Simulation summary

rev-vdW-DF2 run on HfSnS2Te2 (Imma) finished: lowest optical phonon frequency at Γ (imaginary shown as negative) = 33.59 1/cm
PET-OMat-S (machine-learned potential) run on Nb2CoCu (I4/mmm) finished: lowest optical phonon frequency at Γ (imaginary shown as negative) = 111.8 1/cm
PET-OMAD-S (machine-learned potential) run on ZrNb2WC4 (R3m) finished: lowest optical phonon frequency at Γ (imaginary shown as negative) = 83.59 1/cm
PBEsol run on Pd6AgAl2 (Fmmm) finished: lowest optical phonon frequency at Γ (imaginary shown as negative) = 71.25 1/cm
LDA run on MgNi2Al (P4/mmm) finished: lowest optical phonon frequency at Γ (imaginary shown as negative) = 175.5 1/cm
MACE-MPA-0 (machine-learned potential) run on Pb4Zr3O10 (I4/mmm) finished: lowest optical phonon frequency at Γ (imaginary shown as negative) = -116.7 1/cm
MACE-MPA-0 (machine-learned potential) run on Na2IrBr5 (P4/mmm) finished: lowest optical phonon frequency at Γ (imaginary shown as negative) = -80.65 1/cm
PBEsol run on Rh3Au (Pm-3m) finished: lowest optical phonon frequency at Γ (imaginary shown as negative) = 140.7 1/cm
HSE06 run on Nb3Mo3PbGe (R3) finished: lowest optical phonon frequency at Γ (imaginary shown as negative) = 104.9 1/cm
PET-OMat-S (machine-learned potential) run on Lu2FeGaC (P4/mmm) finished: lowest optical phonon frequency at Γ (imaginary shown as negative) = 58.74 1/cm
PBEsol run on TiSSe, sheet, +1% in-plane uniaxial strain perpendicular to the shortest lattice vector finished: lowest optical phonon frequency at Γ (imaginary shown as negative) = 140.0 1/cm
PBEsol run on ZnCl2, sheet, +1.5% biaxial strain in its plane finished: lowest optical phonon frequency at Γ (imaginary shown as negative) = 123.8 1/cm
MACE-MPA-0 (machine-learned potential) run on KNaMnCl6 (P312) finished: lowest optical phonon frequency at Γ (imaginary shown as negative) = 27.91 1/cm
PET-OMat-S (machine-learned potential) run on Ru3Ni (P4/mmm) finished: lowest optical phonon frequency at Γ (imaginary shown as negative) = 138.3 1/cm
PET-OMat-S (machine-learned potential) run on niccolite (nickel arsenide), ε_biax = +1.5% in the (10-10) plane finished: lowest optical phonon frequency at Γ (imaginary shown as negative) = 115.1 1/cm
r2SCAN+D3(BJ) run on selenium hexafluoride (Im-3m), under an applied pressure of 6 GPa finished: lowest optical phonon frequency at Γ (imaginary shown as negative) = -104.5 1/cm
HSE06 run on CaNiGa6 (P4/mmm) finished: lowest optical phonon frequency at Γ (imaginary shown as negative) = 58.82 1/cm
PET-MAD-S 1.6+D3(BJ) (machine-learned potential) run on C18H10Br2N2O4 (P21/c), at 0.5 GPa (remark: doubtful: the cell's symmetry or starting geometry may have kept it from a lower structure) finished: lowest optical phonon frequency at Γ (imaginary shown as negative) = 26.26 1/cm
PET-OMat-S (machine-learned potential) run on Hf2MnRu3 (R-3m) finished: lowest optical phonon frequency at Γ (imaginary shown as negative) = 59.95 1/cm
MACE-MPA-0 (machine-learned potential) run on RbK4LiAs2 (R-3m) finished: lowest optical phonon frequency at Γ (imaginary shown as negative) = 46.08 1/cm
HSE06+D3(BJ) run on SbPS (P4/nmm) finished: lowest optical phonon frequency at Γ (imaginary shown as negative) = -378.6 1/cm
MACE-MPA-0 (machine-learned potential) run on InAl2Sb3 (Imm2), +1.5% shear strain between [010] and [100] finished: lowest optical phonon frequency at Γ (imaginary shown as negative) = 51.98 1/cm
PET-OMat-S (machine-learned potential) run on MoRu4Co3 (Cmm2) finished: lowest optical phonon frequency at Γ (imaginary shown as negative) = 115.2 1/cm
r2SCAN+D3(BJ) run on C10H20N6NiO8S2 (P-1), at 2 GPa finished: lowest optical phonon frequency at Γ (imaginary shown as negative) = 73.71 1/cm